Computed values

* CH₃OH(ads) → CH₃O(ads) + H(ads) on Ru(101̄5) with 1.2 nm⁻² of preadsorbed 2,3-dimethylbutadiene, 1.69 nm² cell, dmbd: 2,3-dimethylbutadiene: harmonic transition-state theory on rev-vdW-DF2 (remark: this method missed its lab check on clean surfaces' barriers; any barrier to entering the layer is left out) log10 of the reaction probability per collision from the gas (300 °C, if the layer doesn't block it) 0.0
* surface reaction N₂H₄* → NH₂NH* + H* on the (110) face of molybdenum with 1.1 preadsorbed C6H5CH3 per nm², 1.75 nm² cell: harmonic transition-state theory on RPBE//rev-vdW-DF2 (remark: any barrier to entering the layer is left out) log10 of the reaction probability per collision from the gas (300 °C, if the layer doesn't block it) -2.5
* the reaction Ir(MeCp)(cod)* → Ir(cyclo[CCH2CH2CHCHCH2CH2CH])(MeCp)* + H* on Ir(211) precovered with 7.7 O per nm², 1.82 nm² cell, cod: 1,5-cyclooctadiene: harmonic transition-state theory on r2SCAN+rVV10//rev-vdW-DF2 (remark: the same calculation in rev-vdW-DF2 missed its lab check on clean surfaces' barriers; may be too fast, as any rise to the separated fragments isn't counted) log10 of the reaction probability per collision from the gas (300 °C, if the layer doesn't block it) 0.0
* reaction Rh(MeCp)(chd)* → Rh(cyclo[C(CH2)CHCHCHCH])(chd)* + H* on Rh(111) precovered with 5.7 NH per nm², 1.57 nm² cell, chd: 1,3-cyclohexadiene: harmonic transition-state theory on RPBE//rev-vdW-DF2 (remark: the barrier may be far too high, as the path may not begin at the reactant's lowest pose; any barrier to entering the layer is left out; may be too fast, as any rise to the separated fragments isn't counted) log10 of the reaction probability per collision from the gas (300 °C, if the layer doesn't block it) -24.1